| compound | symmetry | functional | result |
|---|---|---|---|
| LaRu3Ta2 | P4/mmm, #123 | LAK | electronic density of states near the Fermi level (within about 0.2 eV) 0.640 states/eV per atom |
| Hf2NW | Immm, #71 | optB86b-vdW | electronic density of states near the Fermi level (within about 0.2 eV) 0.581 states/eV per atom; mean magnitude of the group velocity on the Fermi surface 3.217 10⁵ m/s |
| AgInN2Ti4 | P-6m2, #187 | DFT-LDA | electronic density of states near the Fermi level (within about 0.2 eV) 0.570 states/eV per atom |
| Al3Hf2Ni | R-3m, #166 | r²SCAN | electronic density of states near the Fermi level (within about 0.2 eV) 0.726 states/eV per atom; Drude ħω_p (rms average over x, y and z) 3.844 eV; unscreened plasma energy in the basal plane 3.611 eV; Drude plasma energy ħω_p along the c axis 4.274 eV; ρ × λ (directional average) 13.78 10⁻¹⁶ Ω m²; basal-plane ρλ 15.86 10⁻¹⁶ Ω m² |